Calculated properties

1. Rh(100) with adsorbed SiOC(CF3)(CHC(CF3)(O)): rev-vdW-DF2 d_min(O–Rh), adsorbate O to surface Rh 2.08 Å, d_min(C–Rh), adsorbate C to surface Rh 2.16 Å, d_min(Si–Rh), adsorbate Si to surface Rh 2.35 Å, d_max(O-C) within the adsorbate 1.41 Å, maximum C-C bond length within the adsorbate 1.55 Å, r(O–Si) within the adsorbate 1.69 Å